Simulation summary

hexagonal LiBaP in P-6m2
functional: LAK
enthalpy of formation: -1.02 eV per atom

tetragonal Ti2NiSi2 in P4/mbm
functional: r²SCAN
enthalpy of formation: -0.76 eV per atom